Simulation summary

| compound | space group | case | method | result |
|---|---|---|---|---|
| MoPt5 | - | film with its surfaces parallel to the (010) planes, ≈12 Å thick, Pt → Au substitution at the outermost Pt sites | PBEsol | mean density of states in a window of roughly ±0.2 eV centred on E_F 0.712 states/eV per atom |
| Mg5Au4Ge(110) surface | P4/mmm, tetragonal | 9.2 Å thick | HSE06 | mean density of states in a window of roughly ±0.2 eV centred on E_F 0.309 states/eV per atom |
| Hf2TiCrN4 | I-4m2 | (100) surface, 8.8 Å film | HSE06 | mean density of states in a window of roughly ±0.2 eV centred on E_F 0.146 states/eV per atom; spin polarization near E_F -6.21 %; largest atomic spin magnetic moment 3.218 μ_B |
| TaNi2Te3 | P2_1/m, monoclinic | atomically thin sheet, 2L | r2SCAN+rVV10 | mean density of states in a window of roughly ±0.2 eV centred on E_F 0.423 states/eV per atom |
| La3InGe | Fmmm | - | HSE06 | mean density of states in a window of roughly ±0.2 eV centred on E_F 0.620 states/eV per atom |
| TiRhGe | P6_3/mmc, hexagonal | - | r2SCAN | mean density of states in a window of roughly ±0.2 eV centred on E_F 0.594 states/eV per atom |
| YWO4 | Cmmm, orthorhombic | - | TASK | mean density of states in a window of roughly ±0.2 eV centred on E_F 0.397 states/eV per atom |
| TiPdCuIn(110) surface | F-43m, cubic | 11.1 Å thick | HSE06 | mean density of states in a window of roughly ±0.2 eV centred on E_F 0.423 states/eV per atom |